- rutile (TiO$_{2}$), Ni dopant on a Ti site (Ni$_{\mathrm{Ti}}$), charge +2, spin 1, about Cs symmetry, nucleus: Ni with 6 O at 1.85 to 1.87 Å, part of the defect, 1.86 Å from the atom with the most spin: DD-PBE0 on HSE06 geometries (remark: transition-metal guests' couplings missed their lab check; a lower, rearranged state exists; the ground state is unsure; much of the isotropic part may be the PAW potential's error; the orbital term is left out, and may be large) isotropic ⁶¹Ni hyperfine coupling a 16.3 MHz
- 3C-SiC (F-43m), Ni on Si's site, 3C polytype, charge -1, spin 3/2, about Td symmetry, nucleus: Ni with 4 C at 1.98 Å, part of the defect and with the most spin: r²SCAN on HSE06 geometries (remark: transition-metal guests' couplings missed their lab check; much of the isotropic part may be the PAW potential's error; the orbital term is left out, and may be large) isotropic ⁶¹Ni hyperfine coupling a 30.6 MHz